| crystal | symmetry | system | experiment | theory | remark | E_surf [J/m2] |
|---|---|---|---|---|---|---|
| TiNbCN | R3m | (11-20)-oriented surface, 9.2 Å thick film | - | MACE-MPA-0 (machine-learned potential) | - | 2.47 |
| PtCu3 | C2/m | (010) surface, 8.1 Å film | - | DFT (LDA) | doubtful: it includes the strain energy of another functional's geometry | 2.18 |
| Zr2Ag intermetallic | I4/mmm | (001)-oriented surface, 11.9 Å thick film | - | DFT-PBE | doubtful: it includes the strain energy of another functional's geometry | 2.23 |
| white tin (elemental tin) | - | (001)-oriented surface, 11.1 Å thick film | Sn (I41/amd): mean surface energy 0.68 J/m² (polycrystal) | PET-OMat-S (machine-learned potential) | - | 0.38 |
| Ba2HfO4 | I4/mmm | (001) surface, 20.4 Å film | - | MS2 | doubtful: it includes the strain energy of another functional's geometry | 0.55 |
| hafnium platinum silicide HfPtSi | Pnma | (001)-oriented surface, 11.2 Å thick film | - | DFT-PBEsol | - | 2.63 |
| 2H-metallic silver | - | (0001)-oriented surface, 7.1 Å thick film | Ag (Fm-3m): mean surface energy 1.14 J/m² (crystal-vapour) | DFT-r2SCAN | - | 0.94 |
| Fe2PtPd intermetallic | Pmmm | (110)-oriented surface, 4.3 Å thick film | - | EAM (force field) | - | 2.02 |
| MoP | P-6m2 | (11-20) surface, 11.3 Å film | - | DFT (LDA) | doubtful: it includes the strain energy of another functional's geometry | 2.81 |
| antifluorite disodium selenide | - | (110)-oriented surface, 14.5 Å thick film | - | DFT-PBE | - | 0.34 |
| sodium cadmium chloride Na2CdCl4 | Pbam | (010)-oriented surface, 5.9 Å thick film | - | DFT-PBEsol | - | 0.23 |
| rock-salt barium monosulfide | Fm-3m | (110)-oriented surface, 11.4 Å thick film | - | PBEsol+D3(BJ) | - | 0.98 |
| dicalcium lead tetraoxide | Pbam | (010)-oriented surface, 9.7 Å thick film | - | MS2 | doubtful: it includes the strain energy of another functional's geometry | 1.14 |
| AlB2P2As | P3m1 | (11-20)-oriented surface, 5.0 Å thick film | - | DFT-PBEsol | - | 0.98 |
| W3Ag intermetallic | Pm-3m | (111)-oriented surface, 9.2 Å thick film | - | EAM (force field) | - | 1.82 |
| MoAl2 intermetallic | Cmmm | (010)-oriented surface, 6.1 Å thick film | - | SevenNet-l3i5 (machine-learned potential) | - | 1.94 |
| lanthanum yttriate | P2_1/m | (010)-oriented surface, 7.6 Å thick film | - | DFT-PBE | - | 1.00 |
| Ti2PtZn intermetallic | P4mm | (110)-oriented surface, 6.8 Å thick film | - | DFT (LDA) | doubtful: it includes the strain energy of another functional's geometry | 1.93 |
| In2Al3AsSb4 | R3m | (11-20) surface, 8.9 Å film | - | MACE-MPA-0 (machine-learned potential) | - | 0.40 |
| tetratin triphosphide | R-3m | (10-11)-oriented surface, 10.4 Å thick film | - | PET-OMat-S (machine-learned potential) | - | 0.48 |
| titanium niobium oxide TiNbO4 | I-4m2 | (100)-oriented surface, 7.8 Å thick film | - | MACE-MPA-0 (machine-learned potential) | - | 0.66 |
| indium gallium phosphide In2Ga3P5 | R3m | (11-20)-oriented surface, 4.0 Å thick film | - | DFT-PBEsol | - | 0.59 |
| FeCoNi intermetallic | P3m1 | (11-20)-oriented surface, 6.1 Å thick film | - | PET-OMat-S (machine-learned potential) | - | 2.38 |
| Pt2Ni3 intermetallic | C2/m | (100)-oriented surface, 7.5 Å thick film | - | DFT-PBEsol | doubtful: it includes the strain energy of another functional's geometry | 2.82 |